[r2SCAN+rVV10 with HSE06 band edges] hexagonal ordered WSe₀.₅S₁.₅ (No. 187), V_S, 2g (0, 0, 0.31): emission width at 300 K (hole capture at charge -1) = 0.17 eV
[r2SCAN with HSE06 band edges] CoPSe (Pbca), Sb on Se's site (remark: further charges may be stable): transition level above valence band (0/-1) = 0.01 eV, transition level below conduction band (0/-1) = 1.45 eV